Relaxed structures from a DFT study of these cases:
- C on O's site with added H near the interface of amorphous SiO2 on β-Ga2O3(-201)
- C on O's site near the interface of amorphous SiO2 on β-Ga2O3(-201)

They can include metastable forms and reference structures, such as a clean host or a free molecule. Learned potentials proposed many of the starting structures, and made any amorphous part.

A periodic cell (CGa60HO155Si33, charge -1), relaxed in HSE06:
250
Lattice="10.5862 0 0 0.3246 10.5813 0 0 0 27.0751" pbc="T T T"
Ga 4.111 6.862 0.32
Ga 8.001 0.615 0.378
Ga 10.271 2.913 0.67
Ga 1.764 4.787 0.694
O 9.787 1.131 0.831
O 3.518 5.187 0.823
O 5.833 7.201 0.912
O 8.052 9.42 0.9
O 8.972 6.553 1.047
O 1.443 3.045 1.094
O 2.076 0.341 1.208
O 10.764 8.909 1.261
O 6.943 1.666 1.4
O 3.041 8.027 1.379
Ga 6.385 8.863 1.35
O 4.127 2.398 1.479
O 6.301 4.493 1.462
O 5.143 10.135 1.526
O 9.07 3.888 1.573
O 0.833 6.014 1.667
Ga 4.567 4.107 2.215
Ga 0.159 0.098 2.282
Ga 5.326 1.235 2.345
Ga 7.446 3.253 2.307
Ga 6.591 6.12 2.33
Ga 9.039 8.492 2.285
Ga 2.485 2.118 2.402
Ga 1.488 7.569 2.431
Ga 3.535 9.631 2.425
Ga 9.693 5.491 2.543
O 7.213 8.024 2.977
O 0.791 1.558 3.282
O 1.717 9.335 3.321
O 9.53 10.084 3.253
O 2.979 3.71 3.371
O 7.958 5.34 3.447
O 5.079 5.702 3.366
O 10.046 7.312 3.409
O 3.49 0.765 3.455
O 5.79 2.889 3.457
O 6.387 0.109 3.624
O 8.549 2.286 3.635
O 0.151 4.391 3.7
O 4.562 8.549 3.658
O 2.341 6.543 3.761
Ga 8.044 0.626 4.187
Ga 10.236 2.704 4.2
Ga 1.853 4.838 4.232
Ga 4.057 6.891 4.261
Ga 6.207 9.066 4.27
Ga 1.556 9.434 5.23
Ga 3.425 0.943 5.31
Ga 5.612 3.085 5.275
Ga 7.786 5.239 5.3
Ga 9.943 7.35 5.29
O 7.303 3.559 5.843
O 9.485 5.665 5.85
O 1.053 7.771 5.813
O 3.241 9.836 5.82
O 5.113 1.405 5.855
O 0.061 0.055 5.973
O 6.593 6.431 6.013
O 8.729 8.544 5.97
O 7.898 0.741 6.052
O 2.264 2.152 6.051
O 10.108 2.829 6.055
O 4.448 4.263 6.064
O 1.696 4.927 6.081
O 3.864 7.035 6.093
O 6.026 9.175 6.08
Ga 9.402 10.067 7.041
Ga 6.101 0.388 7.148
Ga 0.704 1.568 7.067
Ga 8.305 2.477 7.098
Ga 2.897 3.678 7.1
Ga 10.514 4.562 7.095
Ga 5.06 5.803 7.091
Ga 2.094 6.678 7.078
Ga 7.209 7.953 7.101
Ga 4.248 8.813 7.122
O 9.533 1.22 8.06
O 1.114 3.324 8.124
O 8.944 3.999 8.108
O 3.288 5.423 8.106
O 0.543 6.104 8.087
O 5.458 7.559 8.084
O 2.696 8.21 8.082
O 7.62 9.71 8.08
O 4.857 10.373 8.099
O 6.743 1.929 8.153
O 8.275 6.841 8.246
O 10.456 8.937 8.174
O 1.73 0.474 8.271
O 3.911 2.614 8.344
O 6.098 4.734 8.302
Ga 9.955 7.298 8.822
Ga 1.526 9.396 8.847
Ga 7.774 5.187 8.881
Ga 3.379 0.951 8.971
Ga 5.554 3.107 8.989
Ga 9.453 1.294 9.944
Ga 1.014 3.402 10.008
Ga 3.168 5.526 9.969
Ga 5.307 7.665 9.958
Ga 7.481 9.828 9.983
H 7.505 2.358 10.349
O 9.255 10.14 10.293
O 7.025 8.091 10.377
O 0.574 1.709 10.503
O 4.849 5.972 10.478
O 2.674 3.88 10.586
O 7.672 5.282 10.73
O 9.857 7.303 10.666
O 4.223 8.911 10.674
O 1.351 9.382 10.671
O 3.225 1.136 10.78
O 5.491 3.26 10.846
O 10.453 4.612 10.836
O 2.076 6.767 10.761
O 6.029 0.334 10.894
C 8.273 2.342 11.12
Ga 7.987 7.032 11.596
Ga 10.248 9.162 11.6
Ga 0.531 6.19 11.656
Ga 2.73 8.379 11.715
Ga 8.862 4.096 11.784
Ga 1.518 0.719 11.922
Ga 5.737 4.906 11.858
Ga 3.604 2.8 11.979
Ga 4.707 10.445 11.951
Ga 6.455 1.837 12.129
O 8.65 8.646 12.436
O 10.38 0.182 12.595
O 6.371 6.474 12.633
O 2.96 10.006 12.667
Ga 9.061 1.413 12.785
O 4.762 1.566 12.821
O 0.699 7.85 12.822
O 1.966 2.323 12.904
O 4.166 4.435 12.862
O 8.958 5.915 12.909
O 1.393 5.159 13.01
O 3.645 7.296 13.013
O 6.803 3.656 13.246
O 5.712 9.355 13.201
O 9.701 3.081 13.297
O 7.517 0.689 13.502
Ga 3.058 5.699 13.563
Ga 7.497 9.476 13.563
Ga 0.829 3.518 13.709
Ga 5.384 7.626 13.718
Si 8.405 6.521 14.381
Si 0.542 7.85 14.447
O 7.402 7.813 14.527
Si 6.933 3.851 14.862
O 0.829 9.35 14.947
O 9.777 7.161 15.016
O 1.661 6.839 15.051
O 7.777 5.227 15.155
O 0.757 4.162 15.435
O 4.825 7.246 15.41
O 7.632 2.55 15.561
O 5.484 3.973 15.618
O 9.233 0.345 15.697
O 3.127 5.154 15.724
Si 1.49 5.476 15.945
Si 0.467 10.405 16.106
O 1.13 1.107 16.31
Si 8.073 1.254 16.397
O 3.211 2.772 16.478
Si 4.142 4.086 16.47
Si 4.843 8.027 16.769
O 6.817 0.357 16.917
O 3.893 9.366 16.859
O 6.363 8.479 17.171
Si 2.084 1.976 17.312
O 0.891 5.931 17.354
O 0.534 9.509 17.44
O 8.853 1.713 17.734
O 4.431 4.558 18.005
O 4.236 7.136 18.002
Si 6.723 9.797 18.015
O 2.971 1.026 18.248
O 8.064 4.148 18.201
O 1.249 2.915 18.344
Si 3.788 10.092 18.311
Si 10.728 6.261 18.743
O 9.109 6.43 18.719
Si 4.84 5.906 18.832
O 6.441 6.12 18.839
O 5.339 10.128 18.85
Si 8.404 2.728 18.875
Si 0.992 9.175 18.945
O 7.967 9.535 19.034
Si 7.871 5.467 19.115
O 2.579 9.404 19.171
O 0.734 7.632 19.308
O 7.035 2.216 19.588
Si 0.577 3.436 19.727
O 0.504 5.046 19.724
O 10.543 10.076 19.827
O 9.67 2.831 19.871
Si 8.994 9.802 20.261
O 4.282 5.918 20.352
O 7.879 4.979 20.659
O 8.117 0.47 21.104
Si 6.941 1.558 21.071
O 1.361 3.073 21.069
O 5.504 0.863 21.32
O 9.082 8.569 21.311
O 3.319 10.277 21.722
Si 4.38 5.591 21.946
Si 7.285 4.354 22.03
O 3.528 2.302 22.111
O 7.316 2.736 22.106
Si 4.125 0.824 22.16
O 5.721 4.72 22.173
Si 2.326 3.338 22.326
O 3.022 4.794 22.348
O 0.876 8.799 22.529
Si 9.815 8.666 22.758
Si 2.157 9.783 22.806
O 4.509 6.872 22.928
O 8.25 4.926 23.181
O 1.187 0.596 23.266
O 9.275 10.011 23.498
O 9.318 7.35 23.56
O 4.494 0.559 23.71
O 1.486 3.09 23.714
O 3.047 9.197 24.014
Si 8.269 6.233 24.133
O 6.737 6.668 24.254
Si 0.935 1.715 24.379
Si 5.226 7.204 24.375
O 5.527 8.794 24.584
Si 4.385 9.903 24.633
O 9.945 1.6 24.729
Si 9.003 0.254 24.887
O 8.724 5.812 25.603
O 4.3 6.727 25.588
O 7.692 0.747 25.653
O 1.697 1.407 25.785
O 9.923 9.709 25.905
O 4.082 10.439 26.126
O 0.224 7.244 26.297
O 1.793 9.376 26.32
Si 2.262 0.158 26.664
O 10.714 4.648 26.709
Si 0.363 8.789 26.694
Si 9.793 6.049 26.772

A periodic cell (CGa60HO155Si33, charge -1), relaxed in HSE06:
250
Lattice="10.5862 0 0 0.3246 10.5813 0 0 0 27.0751" pbc="T T T"
Ga 7.962 0.62 0.341
Ga 4.065 6.865 0.331
Ga 10.228 2.926 0.651
Ga 1.723 4.792 0.691
O 9.74 1.147 0.821
O 3.471 5.194 0.849
O 5.787 7.211 0.92
O 8.01 9.431 0.886
O 1.393 3.055 1.106
O 8.945 6.585 1.057
O 2.035 0.356 1.204
Ga 6.343 8.875 1.329
O 10.73 8.922 1.256
O 6.902 1.672 1.372
O 2.992 8.033 1.386
O 4.079 2.408 1.473
O 6.258 4.507 1.457
O 5.097 10.142 1.518
O 9.026 3.903 1.559
O 0.789 6.015 1.672
Ga 4.522 4.115 2.208
Ga 0.108 0.113 2.268
Ga 5.286 1.243 2.319
Ga 7.404 3.256 2.279
Ga 6.546 6.132 2.329
Ga 8.997 8.492 2.261
Ga 2.437 2.124 2.399
Ga 1.429 7.584 2.427
Ga 3.482 9.647 2.413
Ga 9.649 5.498 2.539
O 7.17 8.04 2.968
O 9.484 10.089 3.241
O 0.74 1.562 3.288
O 1.663 9.351 3.32
O 5.75 2.899 3.434
O 2.935 3.712 3.38
O 7.918 5.361 3.442
O 5.033 5.711 3.368
O 10.008 7.324 3.404
O 3.435 0.774 3.45
O 6.337 0.13 3.611
O 8.499 2.298 3.624
O 10.679 4.397 3.707
O 4.509 8.57 3.651
O 2.281 6.557 3.761
Ga 7.999 0.633 4.167
Ga 10.184 2.708 4.202
Ga 1.798 4.847 4.214
Ga 4 6.911 4.232
Ga 6.16 9.082 4.245
Ga 5.56 3.102 5.245
Ga 1.486 9.466 5.218
Ga 3.357 0.962 5.299
Ga 7.738 5.252 5.287
Ga 9.885 7.367 5.275
O 5.046 1.431 5.836
O 7.245 3.579 5.837
O 0.991 7.799 5.812
O 3.169 9.858 5.821
O 9.431 5.686 5.86
O 8.678 8.565 5.95
O 10.585 0.08 5.993
O 7.848 0.755 6.033
O 2.182 2.163 6.045
O 4.392 4.281 6.036
O 6.543 6.462 5.976
O 10.035 2.843 6.062
O 1.622 4.946 6.07
O 3.799 7.063 6.068
O 5.972 9.199 6.056
Ga 5.005 5.841 7.031
Ga 2.024 6.705 7.047
Ga 9.342 10.091 7.043
Ga 6.048 0.393 7.104
Ga 0.624 1.593 7.101
Ga 8.26 2.487 7.089
Ga 2.825 3.692 7.051
Ga 10.448 4.583 7.104
Ga 7.16 7.972 7.066
Ga 4.184 8.831 7.105
O 3.219 5.44 8.049
O 7.579 9.714 8.041
O 9.447 1.25 8.111
O 6.689 1.935 8.108
O 1.028 3.341 8.129
O 8.872 4.022 8.12
O 0.501 6.12 8.118
O 5.398 7.582 8.056
O 2.639 8.211 8.096
O 4.798 10.393 8.06
O 6.04 4.791 8.245
O 8.227 6.863 8.224
O 10.398 8.949 8.165
O 1.671 0.494 8.281
O 3.84 2.642 8.296
Ga 5.507 3.143 8.846
Ga 9.896 7.32 8.826
Ga 1.462 9.418 8.832
Ga 3.336 0.973 8.94
Ga 7.704 5.227 8.863
Ga 3.085 5.489 9.872
Ga 5.232 7.676 9.933
Ga 7.47 9.781 9.93
Ga 9.284 1.341 10.042
Ga 0.877 3.404 10.019
O 6.974 8.065 10.311
O 9.221 10.131 10.29
O 4.74 5.986 10.44
O 0.471 1.705 10.523
O 2.562 3.873 10.541
O 5.934 0.28 10.725
O 3.183 1.166 10.743
O 5.448 3.311 10.695
O 7.545 5.293 10.724
O 9.774 7.327 10.676
O 4.172 8.929 10.671
O 1.296 9.304 10.658
O 10.255 4.564 10.853
O 2.064 6.564 11.016
C 8.272 2.21 11.477
Ga 6.386 1.894 11.623
Ga 10.194 9.171 11.644
Ga 7.867 7.12 11.651
Ga 2.665 8.47 11.724
Ga 8.604 4.092 11.765
Ga 5.709 4.965 11.834
Ga 0.25 6.151 11.75
Ga 1.46 0.757 11.921
Ga 3.596 2.776 11.874
Ga 4.72 10.446 11.961
O 8.537 8.743 12.435
O 10.385 0.134 12.648
O 6.246 6.606 12.553
O 2.956 10.088 12.648
O 4.881 1.613 12.671
O 4.081 4.457 12.705
Ga 2.854 5.781 12.768
O 0.684 7.845 12.845
O 2.014 2.319 12.88
O 8.952 5.966 12.884
Ga 9.012 1.296 13.048
O 1.193 5.091 13.01
O 3.558 7.402 13.003
O 6.823 3.976 13.203
O 5.733 9.393 13.254
Ga 5.27 7.66 13.733
Ga 7.497 9.416 13.799
O 9.892 2.812 13.889
Ga 1.054 3.466 13.888
O 7.787 0.482 14.261
Si 8.514 6.538 14.441
Si 0.695 7.822 14.495
O 7.432 7.732 14.573
H 9.456 3.042 14.725
Si 6.947 3.971 14.841
O 1.773 6.742 15.024
O 9.869 7.214 15.016
O 1.057 9.3 14.998
O 7.966 5.218 15.196
O 7.677 2.62 15.375
O 4.848 7.236 15.421
O 1.081 4.115 15.557
O 5.542 4.147 15.634
O 9.589 0.442 15.8
Si 8.089 1.123 16.041
Si 1.669 5.51 16.088
Si 0.752 10.399 16.153
O 1.491 1.051 16.3
O 3.22 5.277 16.415
O 3.516 2.758 16.583
O 6.917 0.154 16.696
Si 4.325 4.151 16.699
Si 4.943 7.955 16.814
O 4.026 9.315 16.916
O 6.488 8.342 17.175
O 0.739 6.031 17.291
Si 2.355 1.946 17.355
O 8.607 1.785 17.491
O 0.798 9.504 17.488
Si 6.894 9.712 17.919
O 4.382 7.074 18.066
O 8.034 4.246 18.238
O 4.846 4.48 18.212
O 3.187 0.993 18.34
O 1.441 2.864 18.333
Si 3.976 10.048 18.367
Si 8.359 2.733 18.714
Si 0.209 6.272 18.784
O 5.554 10.07 18.824
O 9.19 6.463 18.91
O 8.176 9.516 18.906
Si 5.002 5.913 18.978
Si 1.181 9.145 19.003
O 6.566 6.263 19.16
O 2.771 9.364 19.247
Si 7.958 5.487 19.269
O 0.898 7.6 19.358
O 7.059 2.228 19.569
O 9.72 2.765 19.617
Si 0.628 3.375 19.64
O 0.617 4.987 19.654
O 10.691 10.041 19.856
Si 9.111 9.783 20.202
O 4.282 5.931 20.425
O 8.012 4.879 20.768
O 8.155 0.433 21.023
Si 6.971 1.519 21.019
O 1.316 3.013 21.049
O 5.523 0.833 21.298
O 9.139 8.552 21.266
O 3.334 10.227 21.75
Si 4.387 5.54 21.992
Si 4.149 0.782 22.149
O 3.504 2.24 22.101
O 7.325 2.65 22.125
Si 7.308 4.267 22.087
O 5.745 4.678 22.188
Si 2.302 3.284 22.291
O 3.026 4.726 22.353
O 0.884 8.751 22.565
Si 9.816 8.622 22.735
Si 2.165 9.742 22.823
O 4.485 6.816 22.986
O 1.181 0.549 23.283
O 8.217 4.834 23.291
O 9.291 7.299 23.519
O 9.251 9.958 23.483
O 4.534 0.514 23.698
O 1.454 3.058 23.682
O 3.052 9.172 24.043
Si 8.245 6.204 24.141
O 6.721 6.66 24.262
Si 0.899 1.695 24.356
Si 5.206 7.175 24.414
Si 4.385 9.895 24.648
O 9.904 1.576 24.687
O 5.504 8.762 24.673
Si 8.969 0.229 24.852
O 7.656 0.727 25.619
O 8.691 5.851 25.634
O 4.274 6.679 25.618
O 1.633 1.426 25.791
O 9.893 9.711 25.903
O 4.051 10.487 26.12
O 10.805 7.25 26.308
O 1.773 9.39 26.322
Si 2.227 0.183 26.654
O 10.68 4.66 26.709
Si 0.343 8.801 26.686
Si 9.771 6.072 26.783

A periodic cell (CGa60HO155Si33, charge +4, net moment 1 μB), relaxed in HSE06:
250
Lattice="10.5862 0 0 0.3246 10.5813 0 0 0 27.0751" pbc="T T T"
Ga 8.053 0.536 0.274
Ga 4.149 6.762 0.261
Ga 10.333 2.863 0.531
Ga 1.81 4.734 0.612
O 9.804 1.104 0.796
O 8.103 9.354 0.836
O 3.548 5.128 0.886
O 5.851 7.117 0.895
O 9.06 6.546 1.024
O 2.083 0.328 1.169
O 1.446 3.045 1.16
Ga 6.431 8.788 1.167
O 10.826 8.868 1.196
O 7.008 1.587 1.33
O 3.085 7.951 1.315
O 4.141 2.345 1.403
O 6.353 4.469 1.41
O 5.176 10.051 1.404
O 9.151 3.841 1.501
O 0.902 5.931 1.65
Ga 7.516 3.201 2.14
Ga 4.616 4.04 2.123
Ga 0.199 0.055 2.179
Ga 5.358 1.157 2.167
Ga 9.103 8.391 2.169
Ga 6.639 6.079 2.307
Ga 1.535 7.508 2.347
Ga 3.566 9.565 2.295
Ga 2.519 2.056 2.357
Ga 9.769 5.423 2.462
O 7.26 7.969 2.91
O 9.579 10.009 3.171
O 0.835 1.463 3.286
O 5.845 2.826 3.305
O 1.782 9.254 3.26
O 3.526 0.691 3.379
O 3.092 3.593 3.443
O 8.042 5.326 3.408
O 5.179 5.599 3.432
O 10.137 7.257 3.364
O 6.361 0.104 3.556
O 8.557 2.295 3.588
O 4.564 8.517 3.622
O 0.179 4.365 3.724
O 2.368 6.503 3.763
Ga 8.064 0.588 3.944
Ga 10.275 2.65 4.089
Ga 1.911 4.768 4.142
Ga 6.241 9.02 4.116
Ga 4.104 6.84 4.168
Ga 5.686 3.029 5.048
Ga 1.681 9.329 5.114
Ga 3.466 0.916 5.193
Ga 7.859 5.186 5.219
Ga 10.072 7.22 5.198
O 5.134 1.417 5.82
O 7.318 3.53 5.821
O 3.308 9.823 5.82
O 7.984 0.643 5.859
O 9.529 5.605 5.899
O 1.117 7.735 5.873
O 10.165 2.746 6.002
O 8.878 8.397 5.966
O 6.134 9.119 5.977
O 0.531 10.507 5.953
O 2.333 2.082 6.074
O 1.775 4.862 6.051
O 6.7 6.341 6.068
O 3.954 6.97 6.051
O 4.702 4.041 6.319
Ga 9.491 9.997 6.759
Ga 6.213 0.267 6.907
Ga 8.431 2.379 6.895
Ga 0.795 1.454 7.002
Ga 10.566 4.479 7.044
Ga 2.181 6.615 7.005
Ga 7.349 7.855 7.024
Ga 4.352 8.787 7.005
Ga 2.848 3.621 7.123
Ga 5.145 5.848 7.114
O 9.608 1.073 7.921
O 6.845 1.837 7.901
Ga 5.567 3.113 7.858
O 7.773 9.634 7.927
O 5.561 7.598 8.038
O 1.118 3.269 8.136
O 9.008 3.859 8.148
O 3.344 5.39 8.062
O 0.649 5.993 8.138
O 2.839 8.136 8.104
O 5.02 10.32 8.095
O 1.801 0.438 8.343
O 10.519 8.866 8.341
O 3.913 2.62 8.416
O 8.329 6.788 8.387
O 6.118 4.753 8.452
Ga 3.506 0.903 8.925
Ga 7.858 5.071 8.898
Ga 10.053 7.1 8.925
Ga 1.721 9.325 8.883
H 10.029 9.387 9.12
Ga 9.47 1.234 9.737
Ga 7.646 9.733 9.738
Ga 5.247 7.897 9.839
Ga 3.083 5.6 9.878
Ga 0.889 3.49 10.008
O 9.428 9.998 10.151
O 4.732 6.215 10.371
O 0.402 1.798 10.549
O 6.959 8.238 10.451
O 6.781 0.778 10.585
C 7.722 1.642 10.617
O 2.564 3.991 10.601
O 2.01 6.856 10.725
O 4.191 9.095 10.7
O 1.341 9.445 10.716
O 3.288 1.144 10.77
O 7.679 5.226 10.838
O 9.846 7.285 10.795
O 10.405 4.596 11.171
O 7.592 2.589 11.445
Ga 5.834 5.26 11.458
Ga 8.023 7.157 11.661
Ga 2.708 8.414 11.694
Ga 10.264 9.156 11.701
Ga 3.485 2.763 11.784
O 5.104 3.679 11.821
Ga 0.666 6.181 11.823
Ga 1.347 0.766 11.942
Ga 4.457 10.494 12.148
Ga 8.799 4.294 12.255
O 8.603 8.801 12.487
O 10.243 0.239 12.644
O 6.362 6.591 12.579
O 2.77 10.036 12.745
Ga 6.198 2.342 12.85
O 1.93 2.385 12.836
O 4.611 1.525 12.935
O 3.681 7.329 12.937
O 0.639 7.876 12.97
O 5.673 9.457 13.126
O 1.747 5.28 13.174
O 8.853 6.039 13.15
O 9.737 3.055 13.376
O 7.429 0.881 13.589
O 7.053 3.786 13.645
Ga 7.42 9.638 13.583
Ga 9.22 1.315 13.693
Ga 0.938 3.665 13.712
Ga 5.397 7.719 13.691
Ga 2.975 6.333 14.252
O 7.23 7.946 14.539
Si 8.296 6.697 14.596
Si 0.409 8.013 14.587
O 0.759 9.521 14.992
O 9.614 7.448 15.181
Si 6.937 4.056 15.254
O 1.476 6.954 15.275
O 4.534 7.3 15.32
O 0.61 4.25 15.426
O 7.725 5.461 15.489
O 9.259 0.664 15.617
O 5.369 4.203 15.693
O 7.506 2.684 15.911
O 2.957 5.277 15.977
Si 1.28 5.487 16.143
Si 0.459 10.544 16.209
O 1.137 1.201 16.39
O 3.162 2.852 16.453
Si 8.031 1.334 16.612
Si 4.048 4.171 16.631
Si 4.686 8.018 16.789
O 6.867 0.278 16.941
O 3.729 9.336 16.89
O 6.231 8.463 17.04
Si 2.111 2.055 17.401
O 0.601 5.914 17.477
O 0.358 9.61 17.483
O 8.927 1.679 17.877
O 4.183 7.065 17.994
Si 6.664 9.695 18.011
O 3.068 1.095 18.233
O 4.351 4.528 18.162
O 8.186 4.162 18.295
Si 3.715 10.117 18.34
O 1.292 3.02 18.398
O 6.402 6.067 18.843
O 5.278 10.03 18.82
Si 4.802 5.906 18.947
Si 8.495 2.749 19.021
Si 10.625 6.303 18.956
O 9.023 6.484 18.972
Si 0.854 9.262 19.011
O 7.883 9.379 19.013
Si 7.822 5.44 19.243
O 2.436 9.551 19.167
O 0.702 7.7 19.328
O 7.087 2.236 19.613
Si 0.658 3.481 19.847
O 0.527 5.093 19.882
O 10.368 10.118 19.866
O 9.768 2.832 19.995
Si 8.836 9.717 20.303
O 4.26 5.973 20.449
O 7.763 4.886 20.74
O 7.823 0.32 21.124
O 5.268 1.066 21.123
Si 6.801 1.553 21.067
O 1.553 3.043 21.079
O 9.044 8.468 21.3
O 3.195 10.386 21.707
Si 7.192 4.278 22.137
Si 4.342 5.611 22.055
Si 4.073 0.834 22.187
O 7.222 2.66 22.159
O 5.641 4.683 22.272
O 2.981 4.824 22.45
Si 2.314 3.356 22.475
O 0.856 8.8 22.493
O 3.486 2.275 22.57
Si 9.81 8.592 22.735
Si 2.112 9.801 22.82
O 4.523 6.914 22.989
O 8.186 4.855 23.252
O 1.132 0.565 23.4
O 9.227 9.933 23.442
O 4.748 0.25 23.529
O 9.368 7.263 23.542
O 1.284 3.144 23.731
O 3.066 9.181 23.96
Si 8.272 6.205 24.134
O 6.777 6.754 24.249
Si 0.774 1.756 24.392
Si 5.229 7.139 24.458
Si 4.389 9.875 24.619
O 9.775 1.602 24.667
Si 8.931 0.194 24.808
O 5.383 8.682 24.98
O 7.604 0.606 25.597
O 8.726 5.795 25.614
O 4.329 6.427 25.579
O 1.445 1.518 25.878
O 9.948 9.707 25.854
O 3.669 0.135 25.954
O 0.289 7.223 26.248
O 1.833 9.408 26.268
Si 2.198 0.253 26.589
O 0.189 4.621 26.645
Si 0.41 8.781 26.609
Si 9.85 6.035 26.709
